crystal  system  theory  remark  min. E_seg, E(most stable segregation site) − E(most stable site in bulk Mo) [eV]
B at the Σ13 (431)[-111] symmetric tilt grain boundary in bcc Mo  0.99 solute atoms per nm²  GGA-PBEsol  the same calculation in r2SCAN missed its lab check  -2.59